First-principles data

crystal; symmetry; system; theory; remark; result
cubic Au; Fm-3m; unsupported (111) film with a thickness of 1.19 nm, made, 5 atomic layers, with 6.8 O atoms/nm² adsorbed in an ordered layer on the top face; DFT (r2SCAN); "this method missed its lab check on elements' work functions; partly reconstructed from the ideal cut; the adsorbed layer is unstable against desorbing as molecules"; average work function of the top and bottom surfaces 5.65 eV
MeCp/Rh(100) adlayer; -; 1.16 nm² cell; rev-vdW-DF2; -; "work function at a coverage of 3.4 per nm² 3.64 eV; average Bader charge per adsorbate at a coverage of 3.4 nm⁻² -0.34 e"
tetragonal TaP; I4_1md; unsupported (112) film with a thickness of 3.04 nm, made, 28 atomic layers, unlike faces with the top one Ta-terminated; RPBE on rescaled r²SCAN geometries; this method missed its lab check on elements' work functions; average work function of the top and bottom surfaces 3.99 eV
C2H5/Ni2Al3(10-11) adlayer system with Al termination; -; 1.21 nm² cell; rev-vdW-DF2; -; "work function at a coverage of 0.8 per nm² 3.88 eV; average Bader charge per adsorbate at a coverage of 0.8 nm⁻² -0.75 e; work function at a coverage of 2.5 per nm² 4.03 eV; average Bader charge per adsorbate at a coverage of 2.5 nm⁻² -0.74 e; work function at a coverage of 3.3 per nm² 4.05 eV; average Bader charge per adsorbate at a coverage of 3.3 nm⁻² -0.74 e"
orthorhombic AlCu3; Pmmn; unsupported (001) film with a thickness of 0.45 nm, made, with the a axis shorter than b, 4 atomic layers, both faces Al/Cu-terminated and cut 0.77 Å above the next Cu layer; RPBE on rescaled r²SCAN geometries; this method missed its lab check on elements' work functions; Φ 4.45 eV
F-covered ZrN(100) at a coverage of 4.8 F atoms/nm², starting from the clean surface; -; 0.84 nm² cell; r²SCAN+rVV10; -; "electron work function 5.24 eV; change in work function from the unmodified surface 2.95 eV"
tetragonal TiAl3; I4/mmm; free-standing [100] nanowire (d = 1.29 nm), D022 structure, 32 atoms per repeat, as Al24Ti8; PBEsol on rescaled r²SCAN geometries; this method missed its lab check on elements' work functions; Φ 3.98 eV
hexagonal MoP; P-6m2; free-standing [0001] nanowire (d = 2.05 nm), 73 atoms per repeat, as Mo37P36; PBEsol on rescaled r²SCAN geometries; this method missed its lab check on elements' work functions; Φ 4.52 eV
CuAl2; I4/mcm; free-standing 0.8 nm thick (100) film, 8 atomic layers, both faces Al-terminated and cut 1.09 Å above the next Al layer, with 3.5 H atoms/nm² adsorbed in an ordered layer on the top face; DFT (r2SCAN); this method missed its lab check on elements' work functions; average work function of the top and bottom surfaces 4.62 eV
Ni; Fm-3m; free-standing 0.49 nm thick (110) film, 4 atomic layers; RPBE on rescaled PBEsol geometries; this method missed its lab check on elements' work functions; Φ 4.23 eV
I-covered TiN(100) at a coverage of 5.6 I atoms/nm², starting from the clean surface; -; 0.71 nm² cell; RPBE//r²SCAN+rVV10; -; "electron work function 5.28 eV; change in work function from the unmodified surface 2.64 eV"
initially clean Ir(100) after adsorption of 10.2 F atoms per nm²; -; 1.18 nm² cell; RPBE//r²SCAN+rVV10; r2SCAN+rVV10 missed its lab check on level shifts; "electron work function 6.29 eV; change in work function from the unmodified surface 0.89 eV"
hexagonal Co; P6_3/mmc; unsupported (11-20) film with a thickness of 1.84 nm, made, 15 atomic layers; RPBE on rescaled PBEsol geometries; this method missed its lab check on elements' work functions; Φ 4.20 eV
rearranged form of bare C54-TiSi2(001), after adsorbing 15.3 Br per nm²; -; 1.57 nm² cell; r²SCAN+rVV10; "a lower structure may exist; a rebuilt layer, which a real surface needn't reach; r2SCAN+rVV10's magnetism here may be an artefact"; "electron work function 4.76 eV; change in work function from the unmodified surface 0.26 eV"
trigonal Al3Pd2; P-3m1; unsupported (11-20) film with a thickness of 0.84 nm, made, 4 atomic layers; RPBE on rescaled r²SCAN geometries; this method missed its lab check on elements' work functions; Φ 4.53 eV
RhAl; Pm-3m; free-standing 5.05 nm thick (110) film, 24 atomic layers; RPBE on rescaled r²SCAN geometries; this method missed its lab check on elements' work functions; Φ 4.75 eV
initially clean W(100) after adsorption of 5.0 F atoms per nm²; -; 0.80 nm² cell; rev-vdW-DF2//r²SCAN+rVV10; "r2SCAN+rVV10 missed its lab check on level shifts; r2SCAN+rVV10's magnetism here may be an artefact"; "electron work function 5.66 eV; change in work function from the unmodified surface 1.08 eV"
one Sr atom on a free-standing trigonal-prismatic (1H) NbS2 monolayer lacking one S atom in the upper face and the S atom directly beneath it; -; where it lands, in a periodic sheet of 46 atoms; rev-vdW-DF2; -; work function on the side with the atom 4.84 eV
hexagonal Ti; P6_3/mmc; unsupported (10-11) film with a thickness of 0.45 nm, made, 4 atomic layers, both faces Ti-terminated and cut 0.37 Å above the next layer; DFT (r2SCAN); "this method missed its lab check on elements' work functions; magnetic here, unlike the bulk, perhaps spuriously"; Φ 3.86 eV
hexagonal TaSi2; P6_222; unsupported (0001) film with a thickness of 2.4 nm, made, 11 atomic layers; PBEsol on rescaled r²SCAN geometries; this method missed its lab check on elements' work functions; Φ 4.26 eV
initially bare NbN(100), after replacing 1.3 N per nm² by 3 F each; -; 0.78 nm² cell; rev-vdW-DF2//r²SCAN+rVV10; -; "electron work function 5.31 eV; change in work function from the unmodified surface 1.75 eV"
hexagonal Re; P6_3/mmc; unsupported (0001) film with a thickness of 0.67 nm, made, 3 atomic layers; DFT (r2SCAN); this method missed its lab check on elements' work functions; Φ 5.10 eV
cubic Nb; Im-3m; unsupported (110) film with a thickness of 1.17 nm, made, 5 atomic layers, with 6.4 O atoms/nm² adsorbed in an ordered layer on the top face; PBEsol on rescaled r²SCAN geometries; this method missed its lab check on elements' work functions; average work function of the top and bottom surfaces 4.70 eV
cubic HfN; Fm-3m; free-standing [111] nanowire (d = 0.61 nm), 20 atoms per repeat, as Hf10N10; PBEsol on rescaled r²SCAN geometries; "this method missed its lab check on elements' work functions; partly reconstructed from the ideal cut; counted from a Fermi level inside its gap"; Φ 3.11 eV
tetragonal Pt2Si; I4/mmm; unsupported (101) film with a thickness of 0.33 nm, made, 3 atomic layers, both faces Pt-terminated and cut 0.82 Å above the next Si layer; RPBE on rescaled r²SCAN geometries; this method missed its lab check on elements' work functions; Φ 5.10 eV
orthorhombic ZrSi2; Cmcm; unsupported (001) film with a thickness of 1.1 nm, made, 6 atomic layers; DFT (r2SCAN); this method missed its lab check on elements' work functions; Φ 4.34 eV
initially clean Ag(100) after adsorption of 24.1 F atoms per nm²; -; 1.33 nm² cell; r²SCAN+rVV10; "a rebuilt layer, which a real surface needn't reach; this method missed its lab check on level shifts"; "electron work function 5.30 eV; change in work function from the unmodified surface 1.02 eV"
initially clean Ta(110) after adsorption of 1.1 Cl atoms per nm²; -; 0.92 nm² cell; RPBE//r²SCAN+rVV10; r2SCAN+rVV10 missed its lab check on level shifts; "electron work function 4.48 eV; change in work function from the unmodified surface -0.15 eV"
hexagonal Ru; P6_3/mmc; unsupported (11-20) film with a thickness of 0.68 nm, made, 5 atomic layers, with 5 N atoms/nm² adsorbed in an ordered layer on the top face; DFT (r2SCAN); "this method missed its lab check on elements' work functions; magnetic here, unlike the bulk, perhaps spuriously"; average work function of the top and bottom surfaces 4.71 eV
cubic Mo3Si; Pm-3n; free-standing [110] nanowire (d = 0.64 nm), 15 atoms per repeat, as Mo11Si4; DFT (r2SCAN); "this method missed its lab check on elements' work functions; magnetic here, unlike the bulk, perhaps spuriously"; Φ 3.71 eV
cubic OsSi; Pm-3m; unsupported (110) film with a thickness of 2.91 nm, made, 14 atomic layers; RPBE on rescaled r²SCAN geometries; this method missed its lab check on elements' work functions; Φ 4.92 eV
tetragonal Al3Ru2; I4/mmm; unsupported (001) film with a thickness of 0.71 nm, made, 5 atomic layers, both faces Al-terminated and cut 1.26 Å above the next Ru layer; RPBE on rescaled r²SCAN geometries; this method missed its lab check on elements' work functions; Φ 3.29 eV